First-principles data

[r²SCAN] W2Nb3 (No. 12), using the V3W2 cell parameters: bulk modulus = 428 GPa
[PBEsol] ordered Mg0.8Zn0.2S (No. 166): calculated smallest direct gap = 2.182 eV
[TASK] SnPbGe4Si10 (Amm2), +1.5% biaxial strain in the (010) plane: hole mass (harmonic mean over directions) = 0.158 m_e
[r2SCAN+D3(BJ)] Sc2CI2 (No. 164), biaxially strained by -1.5% in the (0001) plane: energy relative to the unstrained cell = 6.466 meV/atom, mean in-plane stress, positive in tension = -2.981 GPa
[LDA] ordered NaSe0.5S0.5 (No. 186): mean electron effective mass = 0.31 m_e
[vdW-DF2] AsSeCl (No. 11): formation energy = -0.5 eV/atom
[r2SCAN0] CsCaBiBr6 (P-31m): calculated band gap = 2.8 eV
[SevenNet-l3i5 (machine-learned potential)] HgTaNi2 (P4/mmm): formation energy = -0.1 eV/atom
[PET-OMat-S (machine-learned potential)] In3Y3Si (No. 44): shear modulus (Hill average) = 24.61 GPa, Young's modulus (Hill average) = 64.61 GPa, Poisson's ratio (Hill average) = 0.312, longitudinal speed of sound in a polycrystal = 3.929 km/s, transverse speed of sound in a polycrystal = 2.052 km/s, elastic Debye temperature = 230.9 K
[HSE06] ordered MgS0.25Se0.75 (No. 38): lattice constant a = 4.151 Å, lattice constant b = 8.307 Å, lattice constant c = 11.74 Å, density = 3.004 g/cm³, mean distance to the nearest neighbour = 2.514 Å, shortest distance from Se to its first shell of neighbours = 2.550 Å
[PET-OMAD-S (machine-learned potential)] ordered Mg0.5Zn0.5S (No. 9): formation energy = -1.1 eV/atom
[PBEsol] V2La2B3 (No. 12): formation energy = 0.0 eV/atom